First-principles data

monoclinic HfO2 [P21/c], Ba on Hf's site next to Sn on Hf's site, charge -1, spin 1/2, about C1 symmetry, nucleus: O with 3 Hf at 2.05 to 2.11 Å, 2.61 Å from the atom with the most spin / hybrid DFT (HSE06) / ¹⁷O HFC principal value Aii (lowest in magnitude) -3.23 MHz / ¹⁷O principal hyperfine coupling constant (middle by magnitude) -3.39 MHz / principal component of A(¹⁷O) with the largest absolute value -17.3 MHz / core contribution to the ¹⁷O Fermi contact term 3.67 MHz